Simulation summary

r²SCAN+rVV10 predicts that the (11-20) surface of HfTi2SiC4 (space group P3m1) (6.7 Å film) has an ionization potential of 4.11 eV.
r2SCAN gives the (100) surface of B11 TiAu (space group P4/nmm) (8.3 Å film) a work function of 3.72 eV.
LDA predicts that Ag4CdGe2S7 (space group Cc) (remark: doubtful: it includes the strain energy of another functional's geometry) has a formation energy of -0.35 eV per atom.
optB88-vdW predicts that ruthenium replacing tantalum (RuTa) (site 1 of 3) in 4H(a)-tantalum diselenide (1 out of 16) (remark: doubtful: the cells may differ in a second way, such as a distortion that only some of them made, so their differences needn't come from the stated change) has a density of states within about 0.4 eV of the Fermi level of 0.542 states/eV per atom.
HSE06 predicts that a neutral S vacancy (next to 4 Cd) in Cd3ZnS2Te2 (space group Pmm2) (32-atom cell, from the pure elements) (remark: doubtful: it includes the strain energy of another functional's geometry) has a formation energy of 2.91 eV.
r²SCAN+SOC predicts that a neutral La vacancy in LaTiO3 (space group P-1) (30-atom cell, from the pure elements) (remark: doubtful: it includes the strain energy of another functional's geometry) has a formation energy of 4.53 eV.
r²SCAN+rVV10 gives the (001) surface of α-TeVO4 (space group P21/c) (6.0 Å film) an electron affinity of 3.87 eV.
PBEsol predicts that Cu3Au-type TiIr$_3$ (311) (6.9 Å thick layer) has a density of states within about 0.2 eV of the Fermi level of 0.994 states/eV per atom.